Task: estimate the r2SCAN result for Lu3ScB8 (P6/mmm) (remark: doubtful).
Answer: maximum zone-centre vibrational frequency of the computational cell 746.9 cm-1

Task: estimate the HSE06 result for Ta3Ti2W (Cmmm).
Answer: min. optical phonon freq. at Γ (imag. as negative) 77.16 cm-1